Compound, Case, Method, Remark, Mean energy of the majority-spin Pb s level in the conduction band (above the valence band edge) [eV], Bottom of the majority-spin Pb s level in the conduction band (above the valence band edge) [eV], Top of the majority-spin Pb s level in the conduction band (above the valence band edge) [eV], Filling of the majority-spin Pb s level in the conduction band [%], Share on Pb of the majority-spin Pb s level in the conduction band [%]
"Pb-doped In₂O₃ (Ia-3, 9.5×10²⁰ cm⁻³, 3.12% of In sites substituted)", "neutral dopant in a periodic supercell, site coordinated by 6 O, undoped r2SCAN lattice parameters, site symmetry 2, without SOC", HSE06 on r2SCAN geometries, "not checked against measurements; another form is close in energy, and other methods may prefer it; its carriers are neither clearly free nor bound", 2.70, 2.69, 2.70, 100, 31